Calculated properties

At the r2SCAN+rVV10 level, the band of the bend of SiH bonded to three Si (4 modes per cell) at the reacting site before the step Si2H5* → SiH* + SiH4(g) (at two bonded surface atoms (Si-Si2H5 and Si-H)) on Si(110) surface with all other sites capped by H (cell area 1.3 nm²) shows an intensity-weighted harmonic frequency ΣI_iω_i/ΣI_i of 627 cm⁻¹ and a harmonic wavenumber with deuterium substituted for hydrogen of 468 cm⁻¹.